At the rev-vdW-DF2 level, SiOH* on W(110) shows a shortest bond from adsorbate Si to surface W of 2.46 Å, a O-H bond length within the adsorbate of 0.97 Å and a O-Si bond length within the adsorbate of 1.65 Å.